r²SCAN run on TaGe2 [Pnma] finished: Debye temperature (elastic) = 399.0 K